Within r²SCAN, orthorhombic CdZn2S2Se (Imm2) (remark: without LO-TO splitting) is found to have a highest-frequency Γ mode without LO–TO splitting of 313 cm-1.